{"compound": "O3 Pb1 Ti1", "space_group": "Cmcm, No. 63", "method": "HSE06", "electronic permittivity": 4.57, "lowest optical vibration at Γ [cm⁻¹]": -113, "highest vibration at Γ, with the longitudinal shift [cm⁻¹]": 902, "experiment": "O3 Pb1 Ti1 (P4mm): electronic permittivity = 6.25"}
{"compound": "Al8 Cu3 Pt1", "space_group": "Pm-3m, No. 221", "method": "r²SCAN", "energy of formation [eV per atom]": -0.40}
{"compound": "N1 Na1 Sn1", "space_group": "P63mc, No. 186", "method": "optB86b-vdW", "computed band gap [eV]": 1.08}
{"compound": "P2 S1", "space_group": "P3121, No. 152", "method": "HSE06", "computed least direct gap [eV]": 1.96}